[mBEEF] (100)-oriented BaSn2Ge2 surface [I4/mmm, tetragonal], 9.8 Å film (remark: doubtful: it includes the strain energy of another functional's geometry): surface energy = 0.39 J/m^2
[DFT-PBEsol] (100)-oriented SrRuSn3 surface [I4mm, tetragonal], 9.6 Å film: electron work function = 3.90 eV
[DFT-PBEsol] Al2S3 [C2/m, monoclinic], neutral aluminum antisite on the sulfur site (site 3 of 3), 60-atom cell: net spin magnetisation per cell = 1 μB, largest atomic spin magnetic moment = 0.146 μB
[DFT-r2SCAN] (11-20)-oriented Al2B3P4As surface [R3m, rhombohedral], 6.9 Å film: electron affinity = 4.55 eV
[DFT-r2SCAN] Si5C [P2/m, monoclinic], neutral silicon vacancy (site 1 of 5), 24-atom cell: mean density of states in a window of roughly ±0.4 eV centred on EF = 0.133 states/eV per atom
[DFT-HSE06] corundum-type V2O3 [R-3c], (11-20) surface, 7.2 Å film: largest atomic spin magnetic moment = 1.734 μB
[DFT-PBEsol] TiNb10 [C2/m, monoclinic], scandium atom occupying a niobium lattice site (site 1 of 5), 1 in 30: ΔE_sub = 0.54 eV
[DFT-r2SCAN] TiMnO4 [I-4m2, tetragonal]: lattice parameter along the a axis = 3.738 angstrom, c = 9.348 angstrom, calculated density = 4.241 g/cm^3, mean nearest-neighbour distance = 1.895 angstrom, separation of the closest pair of atoms = 1.881 angstrom
[DFT-r2SCAN] Rh2Pd3, (0001) film, about 11 Å thick ({111} on the underlying cubic axes): mean density of states in a window of roughly ±0.2 eV centred on EF = 2.276 states/eV per atom
[DFT-r2SCAN] Rh4NiSi2 [R-3m, rhombohedral], germanium atom occupying a silicon lattice site, 1 in 8: mean density of states in a window of roughly ±0.4 eV centred on EF = 0.736 states/eV per atom
[rev-vdW-DF2] TiMo3S5Se3 [P3m1, trigonal], tellurium atom occupying a selenium lattice site (site 3 of 3), 1 in 9: ΔE_sub = 0.84 eV
[DFT-r2SCAN] MnRuCoGa [F-43m, cubic], aluminum atom occupying a gallium lattice site, 1 in 8: ΔE_sub = -0.59 eV
[r²SCAN+SOC] SrRuPF [P4/nmm], (100) surface, 4.0 Å film: calculated VBM–CBM gap = 0.15 eV
[DFT-HSE06] C-type La2O3 (remark: doubtful: it includes the strain energy of another functional's geometry): E_form = -3.53 eV atom⁻¹ [measured: La2O3 (A-type hexagonal, P-3m1): formation enthalpy -1793.7 kJ/mol, or -3.7181 eV/atom]
[HISS+SOC] TlCdInBr6, (11-20) film, about 10 Å thick: calculated VBM–CBM gap = 4.07 eV
[DFT-HSE06] ScHfIr2, (100)-oriented film, about 9 Å thick ({110} on the underlying cubic axes): electron work function = 4.30 eV
[SevenNet-0 (machine-learned potential)] anatase-type SnO2, neutral interstitial oxygen, 30-atom cell, Sn-rich: formation energy E_f = 4.46 eV
[DFT (LDA)] CdGeN2 [Pna21], (010) surface, 13.7 Å film: valence band maximum below the vacuum level = 6.03 eV
[MGGAC] α-GeTe [R3m], Cr substituting for Ge, 12.5% Cr: net spin magnetisation per cell = 3.999 μB, largest atomic spin magnetic moment = 3.918 μB
[PET-OMat-S (machine-learned potential)] Zr5FeSb3 [P63/mcm], Pb substituting for Sb, 1 in 12: ΔE_sub = 1.00 eV
[DFT-r2SCAN] monoclinic fergusonite LuNbO4, cadmium atom occupying a lutetium lattice site, 1 in 4: ΔE_sub = 9.05 eV
[DFT-r2SCAN] Tl3CoCl5 [I4/mcm, tetragonal], neutral chlorine vacancy (4-fold site), 36-atom cell: average outward displacement of the defect's nearest neighbors = 0.180 angstrom, max. displacement of host atoms = 0.348 angstrom
[DFT-HSE06] Sn2Pt2S7Te [Cm]: calculated widest gap in the density of states around EF = 1.129 eV, calculated gap between the highest occupied and lowest unoccupied levels = 1.129 eV
[DFT-PBEsol] SrNiCuZn [R3m, rhombohedral], lithium atom occupying a zinc lattice site, 1 in 8: ΔE_sub = 0.85 eV
[WC] MgSc4In3 [Pmma, orthorhombic], zirconium atom occupying a scandium lattice site (site 2 of 2), 1 in 16 (remark: doubtful: it includes the strain energy of another functional's geometry): ΔE_sub = 0.36 eV
[DFT-HSE06] Cd2HgZnTe4 [P-42m, tetragonal], indium atom occupying a zinc lattice site, 1 in 4 (remark: doubtful: it includes the strain energy of another functional's geometry): ΔE_sub = 0.94 eV
[DFT-r2SCAN] Sc3FeAg2 [Cmmm, orthorhombic]: mean atomic volume = 18.2 Å³/atom
[DFT-r2SCAN] CsCo2Se2 [I4/mmm, tetragonal], bromine atom occupying a selenium lattice site, 1 in 10 (remark: doubtful): ΔE_sub = 0.04 eV
[vdW-DF2] Yb2Si2O7 [C2/m], N substituting for O (site 1 of 3), 4.76% N: mean density of states in a window of roughly ±0.4 eV centred on EF = 0.160 states/eV per atom
[PET-OMAD-S (machine-learned potential)] Mg5ZnO6 [P4/mmm, tetragonal], neutral zinc antisite on the magnesium site (site 1 of 3), 48-atom cell, from the pure elements: formation energy E_f = 2.80 eV
[BEEF-vdW] G-phase Ti6Ni7Al16: E_form = -0.56 eV atom⁻¹
[SG4] (100)-oriented ScRhAu2 surface [I-4m2, tetragonal], 4.0 Å film: electron work function = 4.20 eV